DFT results

formula, symmetry, functional, result
trigonal BaCdO2, #152, WC, electron effective mass m* 0.39 mₑ
MoPt3, R-3m, DFT (r2SCAN), lowest zone-center optical phonon frequency (negative if imaginary) 49.28 cm⁻¹
HgInPSe, R3m, RPA@r2SCAN, ΔEf -0.28 eV/atom
HfSn2Te6, P-3m1, optB88-vdW, density of states within about 0.2 eV of the Fermi energy 0.439 states/eV per atom